Computed values

CH$_{3}$NH on W(110) by rev-vdW-DF2 -> minimum adsorbate–surface N–W distance 2.17 Å, longest C–H bond in the adsorbed species 1.11 Å, d(C–N) in the adsorbate 1.48 Å, d(N–H) in the adsorbate 1.03 Å